Simulation summary

formula & symmetry & case & method & remark & result \\
\hline
Mg2GeZnO4 & Amm2 & - & DFT-LDA & doubtful: it includes the strain energy of another functional's geometry & E_form -1.99 eV per atom \\
ordered W0.25Mo0.75Se2 & Pmm2 & (010)-plane biaxial strain: +0.75% & rev-vdW-DF2 & - & directional harmonic mean hole mass ⟨1/mh*⟩⁻¹ 0.929 m_e; E_strain 1.406 meV atom⁻¹; ⟨σ∥⟩ (tension positive) 1.568 GPa \\